Computed values

Formula; System; Method; Remark; Result
F in place of one Al atom 2.7 Å below the Al-terminated γ-TiAl(110) surface; indices of the four-atom cell, F relaxes off the site; rev-vdW-DF2; -; "vertical offset of F above the highest atoms of the clean substrate -2.74 angstrom; deviation of the fluorine atom from the regular lattice position 1.30 angstrom; F–Ti NN distance 2.14 angstrom; F Bader charge -0.86 e; maximum host-atom displacement 0.10 angstrom"
subsurface interstitial F under the Si-terminated C54-TiSi2(111) surface; axes a < b < c, the most weakly bound atom of an adsorbed layer of 10.3 F atoms/nm² (7 per cell), with the others left on the surface, most stable site up to 2.15 Å deep; rev-vdW-DF2; "the clean surface is partly reconstructed; the layer reconstructs the surface, and other reconstructions may be lower"; "vertical offset of F above the highest atoms of the clean substrate -2.69 angstrom; F–Si NN distance 1.87 angstrom; F–Ti NN distance 2.06 angstrom; nearest-neighbor F–F distance between this atom and the rest of the layer 4.67 angstrom; F Bader charge -0.92 e"
F in place of one Ni atom 1.6 Å below the Ni/Si-terminated NiSi(010) surface; axes b < a < c, F relaxes off the site; rev-vdW-DF2; metastable, as the impurity lies over 1 eV lower away from the site; "vertical offset of F above the highest atoms of the clean substrate -1.96 angstrom; deviation of the fluorine atom from the regular lattice position 1.00 angstrom; F–Si NN distance 1.74 angstrom; F–Ni NN distance 2.11 angstrom; F Bader charge -0.91 e; maximum host-atom displacement 0.35 angstrom"
interstitial fluorine just below the aluminum-terminated (001) surface of θ-phase CuAl2; adsorbate density 9.6 F nm⁻² (7/cell), lowest-energy position of the weakest-bound atom for depths from 2.15 to 5 Å, remaining adsorbates on the surface; rev-vdW-DF2; the layer reconstructs the surface, and other reconstructions may be lower; "vertical offset of F above the highest atoms of the clean substrate -1.47 angstrom; F–Al NN distance 1.87 angstrom; nearest-neighbor F–F distance between this atom and the rest of the layer 3.75 angstrom; F Bader charge -1.04 e"